As1 Te1 Zr1 in Immm, orthorhombic was studied in DFT-r2SCAN, where its bulk modulus equals 69 GPa.

Fe7 V6(0001) in R-3m, rhombohedral was studied in DFT-r2SCAN, where its surface energy equals 2.58 J/m2.